Simulation summary

We ran r²SCAN+rVV10 on Bi4Cu4O4S5 (001) (P4/mmm) and found that its specific surface energy is 0.21 J/m^2.